Computed values

* La3Pt3Ge (space group P-1, triclinic): DFT-PBEsol (remark: doubtful: it relaxed to a cell whose proportions differ from the given one's by over 8%) E_form -1.0 eV/atom
* PbSbO2I (space group P21/m, monoclinic): MACE-MPA-0 (machine-learned potential) E_form -1.3 eV/atom
* MgAuZn2 (space group I-4m2, tetragonal): DFT (r2SCAN) E_form -0.3 eV/atom
* Li4Ba2Cd4Si3Ge (space group Cm, monoclinic): PET-OMat-S (machine-learned potential) E_form -0.3 eV/atom
* CaZnO2 (space group Pmmn, orthorhombic): r2SCAN+rVV10 (remark: doubtful: it includes the strain energy of another functional's geometry) E_form -2.4 eV/atom
* ReOF2 (space group C2/m), sheet, 1 layer: rVV10 E_form -1.9 eV/atom
* Bi2TeO5 (space group Aem2, orthorhombic): DFT (LDA) (remark: doubtful: it includes the strain energy of another functional's geometry) E_form -1.5 eV/atom
* Cs2AgPbBr6 (space group I4/m, tetragonal): DFT (LDA) E_form -1.4 eV/atom
* LaSnO (space group P4/nmm, tetragonal): DFT (LDA) (remark: doubtful: it includes the strain energy of another functional's geometry) E_form -2.3 eV/atom
* ZrTiSnS6 (space group R3), sheet, 1 layer: rVV10 E_form -1.1 eV/atom
* ZrTiNbN3 (space group C2/c): r2SCAN+D3(BJ)+SOC (remark: doubtful: it includes the strain energy of another functional's geometry) E_form -1.7 eV/atom
* Ga5PAs4 (space group Imm2): DFT (LDA) (remark: doubtful: it includes the strain energy of another functional's geometry) E_form -0.3 eV/atom